Simulation summary

We ran one-shot HSE06 on r2SCAN+rVV10 orbitals and geometries on a free-standing (011) slab of polar orthorhombic (Pca21) ZrO$_2$ with 8 cation layers (polar direction [001], 1×2 periodicity, OH⁻/H⁺ adsorbed on the positive/negative surface, 3 of each ion per 76 Å² cell) (remark: not checked against measurements; the bare film is only metastable; it may have no barrier to the lower form; sensitive to the arrangement of H; only metastable) and found that its ionization energy shift with respect to the bare film (referenced to the bulk band edge, average of both faces) is 0.42 eV.